Re-on-W substitutional defect in suspended monolayer 2H-WSe2 subjected to 2% equibiaxial tension / dielectric-dependent range-separated hybrid r2SCAN (remark: such values missed their lab check) / transition level above valence band (+1/0): 1.35 eV / transition level below conduction band (+1/0): 0.94 eV / transition level relative to the vacuum level (+1/0): -4.49 eV / transition level above valence band (0/-1): 2.17 eV / transition level below conduction band (0/-1): 0.11 eV / transition level relative to the vacuum level (0/-1): -3.67 eV
β-Ga2O3, As-on-O substitution, in its lowest form at each charge / DFT-HSE06 (remark: its two charges lie on unlike sites or axes; not checked against measurements) / transition level above valence band (+1/-1): 3.06 eV / pressure coefficient of the transition level's height above the valence band (+1/-1): 2 meV/GPa / pressure coefficient of the transition level's depth below the conduction band (+1/-1): 44 meV/GPa
rutile MgF2, Si-on-F substitution / G0W0@r2SCAN + r2SCAN relaxation energies (remark: the host's gap may be too narrow; not converged with the cell's size; not checked against measurements) / transition level above valence band (+1/0): 9.14 eV
hexagonal La2O3, Ru-on-La substitution / r2SCAN with HSE06 band edges (remark: less sure for a partly filled d or f shell; r2SCAN misplaces the host's 4f levels; the host's gap may be too narrow) / transition level above valence band (-1/-2): 3.74 eV / transition level below conduction band (-1/-2): 1.54 eV / transition level above valence band (-2/-3): 4.11 eV / transition level below conduction band (-2/-3): 1.17 eV
beta-Si3N4 (P63/m), N on Si's site, net spin 1 μB at charge +2 and 0 μB at charge +1 / HISS (remark: this method missed its lab check) / transition level above valence band (+2/+1): 0.84 eV / transition level below conduction band (+2/+1): 5.79 eV
HfO2 (Pca21), interstitial C / DFT-HSE06 (remark: a lower state may be missing; a charge may not be stable; the host's gap may be too narrow; this method missed its lab check) / transition level above valence band (+2/+1): 3.30 eV / transition level below conduction band (+2/+1): 2.77 eV / transition level above valence band (+1/0): 3.41 eV / transition level below conduction band (+1/0): 2.66 eV / transition level above valence band (0/-1): 3.68 eV / transition level below conduction band (0/-1): 2.39 eV
trigonal Te (P3121), interstitial W / DFT-HSE06 (remark: an unsure finite-size correction; a lower state may be missing; spin-orbit coupling matters here, and is left out; less sure for a partly filled d or f shell; this method missed its lab check) / transition level above valence band (+1/0): 0.35 eV / transition level below conduction band (+1/0): 0.37 eV
ordered Hf0.5Zr0.5O2 (Pc, #7), W-on-Hf substitution, net spin 2 μB at charge -2 and 1 μB at charge -3 / DFT-r2SCAN (remark: one charge is never the lowest (negative U); this method missed its lab check) / transition level above valence band (-2/-3): 4.13 eV / transition level below conduction band (-2/-3): 0.34 eV
cubic TiSrO3, Zn-on-Ti substitution / r2SCAN with HSE06 band edges + a polaron self-interaction correction (remark: may be too deep; a charge may not be stable; the host's gap is unsure; the carriers probably lie mostly on the host's atoms) / transition level above valence band (-1/-2): 0.46 eV / transition level below conduction band (-1/-2): 2.87 eV
zinc-blende Si0.5Ge0.5 (F-43m, #216), B-on-Ge substitution adjacent to a vacancy on the Si sublattice, an ordered alloy, net spin 2 μB at charge -1 and 1 μB at charge -2 / DFT-HSE06 (remark: the spin is unsure; the pair isn't bound at some charges) / transition level above valence band (-1/-2): 0.86 eV / transition level below conduction band (-1/-2): 0.23 eV
cubic InP (F-43m, #216), Li-on-In substitution, net spin 1 μB at charge -1 and 0 μB at charge -2 / DD-r2SCAN / transition level above valence band (-1/-2): 0.36 eV / transition level below conduction band (-1/-2): 1.11 eV
Mn_W–H_ad complex in free-standing monolayer 2H-WS2 / r2SCAN+rVV10+SOC (remark: such values missed their lab check) / transition level above valence band (-1/-2): 2.54 eV / transition level below conduction band (-1/-2): -0.83 eV / transition level relative to the vacuum level (-1/-2): -3.18 eV